[transition-state theory on rev-vdW-DF2//r2SCAN+rVV10] otherwise clean GaAs(001)-β2(2×4), reaction H2(g) + Cl* → H* + HCl(g) (exchange with a surface group; the molecule's H atom bonds to the surface group's Cl atom, and the rest of the molecule stays on the surface) at a surface Ga atom at the trench's edge, a neighbouring As bears H, 2.55 nm² cell (remark: not checked against measurements): base-10 logarithm of the per-site rate (s⁻¹, per free site) of barrier crossing from the gas at 1 Torr and 400 °C = -6.2, base-10 logarithm of the per-site rate (s⁻¹, per free site) of barrier crossing from the gas at 1 Torr and 550 °C = -4.4, base-10 logarithm of the per-site rate (s⁻¹, per free site) of barrier crossing from the gas at 1 Torr and 700 °C = -3.1
[r2SCAN] cobalt disilicide [Fm-3m, no. 225], Ag hopping between interstitial positions (remark: not checked against measurements): energy of the true interstitial relative to the lowest-energy configuration, in which it occupies a host site = 0.68 eV
[HSE06+rVV10 on r2SCAN+rVV10 geometries] individual Hf atom on a free-standing 1H-MoS2 membrane with a defect cut from its upper face by removing one Mo and three S atoms bonded to it, relaxed adsorption geometry, approach from above, periodic sheet of 77 atoms: highest occupied level relative to vacuum on the atom side = -6.25 eV, E_LUMO vs. vacuum level on the side with the atom = -5.54 eV
[transition-state theory on HSE06-D3(BJ)//r2SCAN+rVV10 with a ωB97M-V cluster correction] Cl-covered Si(001)-2×1, with one Ge atom just under the site, reaction H(g) + Cl* → HCl(g) (abstraction by a radical) at a surface Si atom, 2.36 nm² cell (remark: r2SCAN+rVV10 missed its lab check on barriers): base-10 logarithm of the per-site rate (s⁻¹, per free site) of barrier crossing from the gas at 1 Torr and 400 °C = 1.8, base-10 logarithm of the per-site rate (s⁻¹, per free site) of barrier crossing from the gas at 1 Torr and 600 °C = 2.8, base-10 logarithm of the per-site rate (s⁻¹, per free site) of barrier crossing from the gas at 1 Torr and 800 °C = 3.4, base-10 logarithm of the per-site rate (s⁻¹, per free site) of barrier crossing from the gas at 1 Torr and 1000 °C = 3.8
[LDA] monoclinic (P21/c) HfO2 with Mg on 3.12% of the cation sites and compensating vacancies on 1.56% of the O sites, clamped to the polar phase's (111) plane at 0% biaxial strain, in its own lowest orientation, one quasi-random Hf31MgO63 cell (remark: not checked against measurements; the monoclinic phase is strongly distorted): total energy difference with respect to the Pca2_1 ferroelectric film = 55.6 meV per formula unit
[r2SCAN + one-dimensional multiphonon theory with HSE06 coupling] β-silicon nitride, vacancy on the N sublattice, at the N site with 3 Si neighbors (average distance 1.74 Å), spin moment 0 μB in the -1 charge state and 1 μB in the -2 charge state, with the -2 charge state in a metastable structure (remark: such values missed their lab check badly, and real capture can be far faster): σn (direct multiphonon, 300 K, q = -1) = 6e-19 cm²
[HSE06] substitutional defect Ag_Pt in an unsupported 1T-PtSe2 sheet one monolayer thick (remark: a charge is only barely stable; such values missed their lab check): trap level Et − Ev (+1/0) = 0.08 eV, trap depth Ec − Et (+1/0) = 1.90 eV, vacuum-referenced (+1/0) charge transition level = -6.05 eV
[HSE06] wurtzite CdSe [P63mc], As on Se's site (remark: spin-orbit coupling matters here, and is left out; not checked against measurements): trap level Et − Ev (0/−1) = 0.60 eV, trap depth Ec − Et (0/−1) = 0.98 eV; vs experiment: CdSe (P63mc): defect level above the valence band = 750 meV (for As, acceptor)